First-principles data

rev-vdW-DF2 gives a free-standing 2D crystal of Ge2Sb4Se3Te5 (Cm) (1 layer) (remark: doubtful) an EA of 5.36 eV.
r²SCAN gives the neutral O_{i} defect in rock-salt barium sulphide (32-atom cell) a maximum host-atom displacement of 0.212 angstrom.
PBE predicts that the (110) surface plane of CsCl-type rubidium bromide (Pm-3m) (8.6 Å film) has an EA of 1.18 eV.
PBE predicts that the (110) surface plane of cubic potassium tetrahydroborate (F-43m) (4.7 Å film) has a slab thickness between the outermost nuclei of 4.044 angstrom and a shortest interatomic contact of 1.228 angstrom.